Computed values

crystal & case & method & remark & ΔE$_{mix}$ vs. isostructural 2D WSSe and 2D MoSSe [meV atom⁻¹] \\
\hline
MoWS$_2$Se$_2$ & nanosheet & revPBE & doubtful: it includes the strain energy of another functional's geometry & -2.171 \\
Mo$_3$WS$_4$Se$_4$ & nanosheet & revPBE & doubtful: it includes the strain energy of another functional's geometry & -1.625 \\